Calculated properties

When SnHfLaNaO6 in R3 is calculated with LDA (remark: doubtful: it includes the strain energy of another functional's geometry), the E_mix (ref. NaLaSn2O6 and NaLaHf2O6, both R3) is -11.49 meV per atom.